formula	system	method	remark	work function with the adsorbate present [eV]
bare Al(111)	adsorbed product of the step Et* → CH2=CH2* + H* (earlier: Et is adsorbed alone), coverage 0.91 per nm²	r2SCAN on r2SCAN+rVV10 geometries	the product may have lower forms	4.11
(111) surface of TiN with a full NH overlayer where the next nitrogen layer would lie	adsorbed atomic H, adsorbate coverage of 1.08 per nm²	r2SCAN on r2SCAN+rVV10 geometries	an idealized termination	2.32